Task: estimate the DFT (PBEsol) result for trigonal Ag1 Se1 Te1 (P-3m1) (wavelength: 633, thickness: 10).
Answer: least plasma energy over polarisations 5.33 eV, reflectance at 633 nm 82 %, plasmonic quality −ε1/ε2 at 633 nm 1.43, lightness L* 93, redness a* -1 and yellowness b* 0.00

Task: estimate the DFT (r2SCAN) result for tetragonal Mg2 Pd4 Si1 Sn1 (P4/mmm).
Answer: least plasma energy over polarisations 6.77 eV, share of sunlight that a flat surface absorbs 32 %, plasmonic quality −ε1/ε2 at 800 nm 2.22, reflectance at 800 nm 85 %, transmittance of daylight through a film 10 nm thick 66 % and contrast of the reflectance between polarisations at 800 nm 20 points

Q: What does DFT (r2SCAN) give for orthorhombic Cd2 Pd1 (Pnma) (wavelength: 747, thickness: 10)?
A: The least plasma energy over polarisations is 5.42 eV, the ratio of the second-greatest to the greatest of the three principal plasma energies is 0.71, the reflectance at 747 nm is 83 %, the plasmonic quality −ε1/ε2 at 747 nm is 1.52, the lightness L* is 90 and the redness a* is -2.

Q: What does DFT (PBEsol) give for hexagonal Au2 Sr1 Zn3 (P6/mmm) (wavelength: 633, thickness: 10)?
A: The least plasma energy over polarisations is 5.60 eV, the reflectance at 633 nm is 70 %, the plasmonic quality −ε1/ε2 at 633 nm is 1.01, the lightness L* is 87, the redness a* is -1 and the yellowness b* is 8.

Task: estimate the DFT (r2SCAN) result for cubic Cu4 Li7 Si4 (P-43m).
Answer: least plasma energy over polarisations 6.23 eV, share of sunlight that a flat surface absorbs 21 %, plasmonic quality −ε1/ε2 at 532 nm 3.58, reflectance at 532 nm 81 %, transmittance of daylight through a film 10 nm thick 78 % and contrast of the reflectance between polarisations at 532 nm 0 points

Q: What does r2SCAN+rVV10 give for trigonal Al4 C4 In5 Mg3 (P-3m1) (wavelength: 633, thickness: 10)?
A: The least plasma energy over polarisations is 0.62 eV, the reflectance at 633 nm is 74 %, the plasmonic quality −ε1/ε2 at 633 nm is 0.22, the lightness L* is 91, the redness a* is -3 and the yellowness b* is 3.

Task: estimate the DFT (PBEsol) result for AcNbO3 (Imma) (wavelength: 633, thickness: 200).
Answer: least plasma energy over polarisations 3.82 eV, ratio of the second-greatest to the greatest of the three principal plasma energies 0.98, width of the clear window above the lowest plasmon 0.00 eV, reflectance at 633 nm 56 %, plasmonic quality −ε1/ε2 at 633 nm 1.06 and lightness L* 66

Q: What does r2SCAN+rVV10 give for KInC4 (P6/mmm)?
A: The least plasma energy over polarisations is 0.42 eV, the share of sunlight that a flat surface absorbs is 59 %, the plasmonic quality −ε1/ε2 at 633 nm is 0.00, the reflectance at 633 nm is 14 % and the contrast of the reflectance between polarisations at 633 nm is 6 points.

Q: What does DFT (PBEsol) give for LiSn2 (P4/mmm) (wavelength: 800, thickness: 10)?
A: The least plasma energy over polarisations is 6.75 eV, the ratio of the second-greatest to the greatest of the three principal plasma energies is 1, the reflectance at 800 nm is 88 %, the plasmonic quality −ε1/ε2 at 800 nm is 1.80, the lightness L* is 95 and the redness a* is 0.00.

Task: estimate the DFT (r2SCAN) result for cubic Ag1 S2 (Pa-3).
Answer: least plasma energy over polarisations 4.48 eV, share of sunlight that a flat surface absorbs 50 % and transmittance of daylight through a film 200 nm thick 15 %

Q: What does DFT (r2SCAN) give for tetragonal Te6 Tl1 Y2 (I4/mmm) (wavelength: 633, thickness: 10)?
A: The least plasma energy over polarisations is 0.23 eV, the reflectance at 633 nm is 55 %, the plasmonic quality −ε1/ε2 at 633 nm is 0.00, the lightness L* is 65, the redness a* is 23 and the yellowness b* is -2.

Q: What does DFT (r2SCAN) give for orthorhombic As4 Be4 Ca1 K1 (Cmmm)?
A: The least plasma energy over polarisations is 0.70 eV, the share of sunlight that a flat surface absorbs is 59 %, the plasmonic quality −ε1/ε2 at 633 nm is 0.00, the reflectance at 633 nm is 11 %, the transmittance of daylight through a film 10 nm thick is 84 % and the contrast of the reflectance between polarisations at 633 nm is 26 points.

Q: What does DFT (r2SCAN) give for tetragonal F1 Hg2 I1 Sr1 (P4/nmm)?
A: The least plasma energy over polarisations is 0.01 eV, the share of sunlight that a flat surface absorbs is 72 %, the plasmonic quality −ε1/ε2 at 1064 nm is 0.00, the reflectance at 1064 nm is 16 % and the contrast of the reflectance between polarisations at 1064 nm is 9 points.

Task: estimate the DFT (PBEsol) result for orthorhombic Ca1 Mg1 Zn1 (Pnma) (wavelength: 350, thickness: 10).
Answer: least plasma energy over polarisations 3.85 eV, ratio of the second-greatest to the greatest of the three principal plasma energies 0.75, reflectance at 350 nm 56 %, plasmonic quality −ε1/ε2 at 350 nm 1.07, lightness L* 90 and redness a* 1

Q: What does DFT (PBE) give for rhombohedral Hf1 K1 S2 (R-3m) (wavelength: 633, thickness: 10)?
A: The least plasma energy over polarisations is 1.16 eV, the width of the clear window above the lowest plasmon is 0.78 eV, the reflectance at 633 nm is 10 %, the plasmonic quality −ε1/ε2 at 633 nm is 0.00, the lightness L* is 47 and the redness a* is 2.

Task: estimate the DFT (PBEsol) result for orthorhombic Au7 Rb3 (Cmmm) (wavelength: 633, thickness: 10).
Answer: least plasma energy over polarisations 2.59 eV, ratio of the second-greatest to the greatest of the three principal plasma energies 0.63, width of the clear window above the lowest plasmon 0.00 eV, reflectance at 633 nm 37 %, plasmonic quality −ε1/ε2 at 633 nm 0.00 and lightness L* 70

Q: What does DFT (PBEsol) give for LiCaCd (Imma) (wavelength: 633, thickness: 10)?
A: The least plasma energy over polarisations is 4.57 eV, the ratio of the second-greatest to the greatest of the three principal plasma energies is 0.74, the reflectance at 633 nm is 78 %, the plasmonic quality −ε1/ε2 at 633 nm is 1.90, the lightness L* is 90 and the redness a* is -3.

Task: estimate the r2SCAN+rVV10 result for tetragonal copper(II) selenide (P4/nmm).
Answer: least plasma energy over polarisations 4.29 eV, share of sunlight that a flat surface absorbs 36 %, plasmonic quality −ε1/ε2 at 633 nm 3.32 and reflectance at 633 nm 79 %

Task: estimate the DFT (r2SCAN) result for cubic perovskite BaNbO3 (Pm-3m).
Answer: least plasma energy over polarisations 4.67 eV, share of sunlight that a flat surface absorbs 38 %, plasmonic quality −ε1/ε2 at 633 nm 3.27, reflectance at 633 nm 74 %, transmittance of daylight through a film 10 nm thick 97 % and contrast of the reflectance between polarisations at 633 nm 0 points

Task: estimate the r2SCAN+rVV10 result for tetragonal Ba1 Bi2 K1 O6 (I-42m).
Answer: least plasma energy over polarisations 3.84 eV, share of sunlight that a flat surface absorbs 58 %, plasmonic quality −ε1/ε2 at 633 nm 0.00 and reflectance at 633 nm 6 %

Q: What does DFT (PBEsol) give for cubic Hg1 Li7 (Pm-3) (wavelength: 555, thickness: 10)?
A: The least plasma energy over polarisations is 5.32 eV, the ratio of the second-greatest to the greatest of the three principal plasma energies is 1, the reflectance at 555 nm is 85 %, the plasmonic quality −ε1/ε2 at 555 nm is 3.36, the lightness L* is 94 and the redness a* is -4.

Q: What does DFT (r2SCAN) give for cubic Ag6 Na1 Pd1 (Fm-3m) (wavelength: 633, thickness: 10)?
A: The least plasma energy over polarisations is 6.08 eV, the reflectance at 633 nm is 76 %, the plasmonic quality −ε1/ε2 at 633 nm is 1.74, the lightness L* is 86, the redness a* is 3 and the yellowness b* is 6.

Q: What does r2SCAN+rVV10 give for trigonal Ag3 B1 Cs2 H4 (P3)?
A: The least plasma energy over polarisations is 0.25 eV, the share of sunlight that a flat surface absorbs is 44 %, the plasmonic quality −ε1/ε2 at 633 nm is 1.38, the reflectance at 633 nm is 58 %, the transmittance of daylight through a film 10 nm thick is 90 % and the contrast of the reflectance between polarisations at 633 nm is 71 points.

Q: What does DFT (r2SCAN) give for orthorhombic Cl2 F1 Zr1 (Cmcm)?
A: The least plasma energy over polarisations is 0.03 eV, the share of sunlight that a flat surface absorbs is 69 %, the plasmonic quality −ε1/ε2 at 633 nm is 0.00, the reflectance at 633 nm is 36 % and the transmittance of daylight through a film 10 nm thick is 99 %.

Task: estimate the DFT (PBEsol) result for PbZn2S2 (P3m1) (wavelength: 555, thickness: 200).
Answer: least plasma energy over polarisations 0.09 eV, ratio of the second-greatest to the greatest of the three principal plasma energies 1, width of the clear window above the lowest plasmon 0.00 eV, reflectance at 555 nm 33 %, plasmonic quality −ε1/ε2 at 555 nm 0.00 and lightness L* 65

Task: estimate the DFT (PBEsol) result for tetragonal Au5 Ge5 Li1 Mg4 (I-4) (wavelength: 633, thickness: 10).
Answer: least plasma energy over polarisations 5.91 eV, ratio of the second-greatest to the greatest of the three principal plasma energies 1, width of the clear window above the lowest plasmon 0.00 eV, reflectance at 633 nm 69 %, plasmonic quality −ε1/ε2 at 633 nm 1.31 and lightness L* 72

Q: What does DFT (r2SCAN) give for rhombohedral Ba1 Cu2 Ga1 (R-3m)?
A: The least plasma energy over polarisations is 2.27 eV, the share of sunlight that a flat surface absorbs is 40 %, the plasmonic quality −ε1/ε2 at 633 nm is 0.58, the reflectance at 633 nm is 62 % and the transmittance of daylight through a film 10 nm thick is 45 %.

Task: estimate the DFT (r2SCAN) result for Li2Mg3Hg3 (P63/mcm).
Answer: least plasma energy over polarisations 5.05 eV and ratio of the second-greatest to the greatest of the three principal plasma energies 0.73

Q: What does DFT (r2SCAN) give for rutile-type tantalum dioxide?
A: The least plasma energy over polarisations is 3.06 eV, the share of sunlight that a flat surface absorbs is 53 %, the plasmonic quality −ε1/ε2 at 1550 nm is 6.24, the reflectance at 1550 nm is 91 %, the contrast of the reflectance between polarisations at 1550 nm is 8 points and the ratio of the second-greatest to the greatest of the three principal plasma energies is 0.42.

Q: What does DFT (PBEsol) give for tetragonal B2 Ir1 V2 (P4/mbm) (wavelength: 633, thickness: 10)?
A: The least plasma energy over polarisations is 3.49 eV, the reflectance at 633 nm is 54 %, the plasmonic quality −ε1/ε2 at 633 nm is 0.00, the lightness L* is 77, the redness a* is 2 and the yellowness b* is -2.

Task: estimate the r2SCAN+rVV10 result for tetragonal In1 Na7 S3 (I4/mmm).
Answer: least plasma energy over polarisations 0.00 eV, share of sunlight that a flat surface absorbs 57 %, plasmonic quality −ε1/ε2 at 633 nm 0.00, reflectance at 633 nm 45 %, transmittance of daylight through a film 10 nm thick 90 % and contrast of the reflectance between polarisations at 633 nm 39 points

Q: What does DFT (r2SCAN) give for cubic Mg1 Pd1 Sn1 (F-43m)?
A: The least plasma energy over polarisations is 7.57 eV, the share of sunlight that a flat surface absorbs is 20 %, the plasmonic quality −ε1/ε2 at 633 nm is 4.43, the reflectance at 633 nm is 89 %, the transmittance of daylight through a film 10 nm thick is 68 % and the contrast of the reflectance between polarisations at 633 nm is 0 points.